## Sc4AuCuAgCd in R-3m, superlattice period 2 + 2
GGA-PBEsol results
volume: 19.0 Å³/atom

## InGaAl2N3P in R3m, superlattice period 2 + 2
GGA-PBEsol results
volume: 13.8 Å³/atom